PbBrI [P3m1], sheet, 1 layer by HSE06@PBE -> theoretical smallest direct gap 3.853 eV
Ge, substitutional carbon impurity (C_Ge), 1 in 32 by PET-OMat-S (machine-learned potential) -> substitution energy 2.19 eV
Co, (111) film, about 8 Å thick, with Ru for the outermost Co by PBE+rVV10L -> work function 5.33 eV
1T-HfS2, neutral native hafnium interstitial (Hf_i), 27-atom cell, Hf-rich by r2SCAN+rVV10 (remark: doubtful: it includes the strain energy of another functional's geometry) -> defect formation energy -1.09 eV
WTeMo2O12 [I4mm] by GGA-PBE (remark: doubtful) -> mean electronic relative permittivity 6.675, long-wavelength refractive index (mean over directions) 2.584
Al2AsSb [R3m], Si substituting for Sb, 25% Si by GGA-PBEsol -> lattice constant a 4.103 Å, lattice constant c 20.68 Å, mean distance from the doped site to its 4 nearest neighbours 2.446 Å, change in volume per atom -3.537 %
TiFe, (110) film, about 12 Å thick, with Cr for the outermost Fe by GGA-PBEsol -> mean distance to the nearest neighbour 2.521 Å, height between the outermost atoms 10.39 Å, distance from a replaced site to the nearest atom of the rest of the film 2.522 Å
ordered W1.5Mo0.5SO3 [Cm] by PBE+D3(BJ) -> energy of formation -1.62 eV/atom
EuSrO2 (110) [P4/mmm], 10.3 Å film by r²SCAN -> density of states within about 0.2 eV of the Fermi level 0.429 states/eV per atom, spin polarisation near the Fermi level 98.43 %, largest spin moment on one atom 6.646 μB
GaSb (110), 17.6 Å film by GGA-PBE -> ionization energy 4.46 eV; vs experiment: ionisation energy = 4.76 eV (single crystal, (110) face, photoelectric threshold)
VMnB8 (110) [P2/m], 4.9 Å film by GGA-PBE (remark: doubtful) -> theoretical band gap 0.00 eV
Sc2Ge2Se5 [P-3m1] by LDA -> volume 22.2 Å³/atom